Calculated properties

* aluminum nitride (AlN), zirconium–hydrogen defect pair (Zr<sub>Al</sub>–H<sub>i</sub>), charge -1, spin 1/2, about Cs symmetry, nucleus: Al with 4 N at 1.83 to 1.91 Å, 5.31 Å from the atom with the most spin: DFT-HSE06 (remark: the isotropic part lacks core polarization) ²⁷Al isotropic hyperfine coupling constant 19.0 MHz, ²⁷Al anisotropic hyperfine constant b (A∥ = a + 2b) 0.93 MHz
* theta-alumina, hafnium–hydrogen defect pair (Hf<sub>Al</sub>–H<sub>i</sub>), charge -1, spin 1/2, on the Al site with 6 O at a mean 1.93 Å, about Cs symmetry, nucleus: Al with 6 O at 1.86 to 2.06 Å, 3.13 Å from the atom with the most spin, mean of 2 alike: r2SCAN on HSE06 geometries (remark: the isotropic part lacks core polarization) ²⁷Al isotropic hyperfine coupling constant 20.5 MHz, ²⁷Al anisotropic hyperfine constant b (A∥ = a + 2b) 0.98 MHz